fluorinated α-Al2O3(0001), with 15.3 bridging F per nm², then modified (O replaced by 2 F: 0.7 per nm²), recoil ejection of AlF from the surface, kick along the outward normal to the group AlF as a whole, which has 3 Al-F bonds to the surface and whose Al lies 1.63 Å below the highest atom, 1.37 nm² cell at 0 K
functional: r2SCAN molecular dynamics
remark: not checked against measurements
estimated final outward KE of escaped AlF2 following a recoil of 17.78 eV: 0.15 eV
estimated final outward KE of escaped AlF following a recoil of 18.76 eV: 1.55 eV